DFT results

RbNaAu₂Se₂ (No. 38) by r2SCAN+rVV10 → Rb 4p orbital occupancy per atom 6.0, VBM-referenced center of mass of the occupied Rb 4p partial DOS -10.78 eV, Au 5d orbital occupancy per atom 9.6, VBM-referenced center of mass of the occupied Au 5d partial DOS -3.41 eV, Se 4p orbital occupancy per atom 4.9, VBM-referenced center of mass of the occupied Se 4p partial DOS -2.38 eV
Mg2CuIn3 (Cmcm) by r2SCAN meta-GGA → Cu 3d orbital occupancy per atom 9.8, mean energy of the filled copper 3d states measured from the Fermi level -3.21 eV, In 5s orbital occupancy per atom 1.4, mean energy of the filled indium 5s states measured from the Fermi level -5.52 eV, In 5p orbital occupancy per atom 2.6, mean energy of the filled indium 5p states measured from the Fermi level -3.10 eV
Mn₂Rh₅ZnB₂ (No. 127) by r2SCAN meta-GGA → Mn 3d orbital occupancy per atom 5.4, mean energy of the filled manganese 3d states measured from the Fermi level -3.06 eV, Rh 4d orbital occupancy per atom 8.4, mean energy of the filled rhodium 4d states measured from the Fermi level -2.88 eV, Zn 3d orbital occupancy per atom 9.9, mean energy of the filled zinc 3d states measured from the Fermi level -7.11 eV
lithium cuprate (No. 71) by r2SCAN+U → Cu 3d orbital occupancy per atom 9.2, VBM-referenced center of mass of the occupied Cu 3d partial DOS -4.00 eV, O 2p orbital occupancy per atom 5.3, VBM-referenced center of mass of the occupied O 2p partial DOS -2.93 eV
C10H24GaN3 (P-1) by r2SCAN+rVV10 → Ga 4p orbital occupancy per atom 1.3, VBM-referenced center of mass of the occupied Ga 4p partial DOS -2.12 eV, C 2p orbital occupancy per atom 3.1, VBM-referenced center of mass of the occupied C 2p partial DOS -5.01 eV
ZrPtZn2 (Cmcm) by r2SCAN meta-GGA → Zr 4d orbital occupancy per atom 3.3, mean energy of the filled zirconium 4d states measured from the Fermi level -2.25 eV, Pt 5d orbital occupancy per atom 9.1, mean energy of the filled platinum 5d states measured from the Fermi level -3.74 eV, Zn 3d orbital occupancy per atom 9.9, mean energy of the filled zinc 3d states measured from the Fermi level -7.40 eV
Cs2HPO4·2H2O (P21/c) by r2SCAN meta-GGA → Cs 5p orbital occupancy per atom 6.0, VBM-referenced center of mass of the occupied Cs 5p partial DOS -6.23 eV, H 1s orbital occupancy per atom 0.4, VBM-referenced center of mass of the occupied H 1s partial DOS -6.74 eV, P 3p orbital occupancy per atom 1.1, VBM-referenced center of mass of the occupied P 3p partial DOS -4.52 eV
C₄H₆N₂O (No. 15) by r2SCAN+rVV10 → N 2p orbital occupancy per atom 3.6, VBM-referenced center of mass of the occupied N 2p partial DOS -4.72 eV